DFT results

PET-MAD-S 1.6 (machine-learned potential) gives K2Li2HfSe4 (C2/m) a lowest zone-centre optic mode frequency (negative when imaginary) of 62.62 cm^-1.
PET-OMat-S (machine-learned potential) predicts that TlCuBiCl6 (C2) has a lowest zone-centre optic mode frequency (negative when imaginary) of 29.29 cm^-1.
EAM (force field) predicts that CoNi4Cu5 (C2/m) has a lowest zone-centre optic mode frequency (negative when imaginary) of 104.4 cm^-1.
DFT-PBEsol gives ScRuCoP2 (I-4m2) a lowest zone-centre optic mode frequency (negative when imaginary) of 144.5 cm^-1.
PET-OMat-S (machine-learned potential) gives ordered SrS0.2Se0.8 (I4/mmm) a lowest zone-centre optic mode frequency (negative when imaginary) of 43.21 cm^-1.
DFT-PBEsol gives ordered YIn0.2Al0.8 (P4/mmm) a lowest zone-centre optic mode frequency (negative when imaginary) of 60.17 cm^-1.
DFT-PBEsol gives Sc6WSb2 (P-62m) a lowest zone-centre optic mode frequency (negative when imaginary) of 92.85 cm^-1.
DFT (r2SCAN) predicts that Co4PdNi (P3m1) has a lowest zone-centre optic mode frequency (negative when imaginary) of 56.96 cm^-1.
SevenNet-l3i5 (machine-learned potential) predicts that SrCrMn2F8 (Cmmm) (remark: not the ground state) has a lowest zone-centre optic mode frequency (negative when imaginary) of 56.33 cm^-1.
SevenNet-0 (machine-learned potential) predicts that Sc3CoZn2 (P4/mmm) has a lowest zone-centre optic mode frequency (negative when imaginary) of 66.43 cm^-1.
rVV10 gives Bi2PoSe2 (R3m) a lowest zone-centre optic mode frequency (negative when imaginary) of 35.67 cm^-1.
MACE-MPA-0 (machine-learned potential) predicts that Li3CuCl4 (R3m) has a lowest zone-centre optic mode frequency (negative when imaginary) of 37.20 cm^-1.